DFT results

crystal & symmetry & system & functional & energy relative to the unstrained cell [meV/atom] & mean in-plane stress, positive in tension [GPa] \\
\hline
InTl$_{2}$GaSe$_{4}$ & P2/m, no. 10 & (001)-plane biaxial strain: +0.5% & PET-OMAD-S (machine-learned potential) & 0.331 & 0.420 \\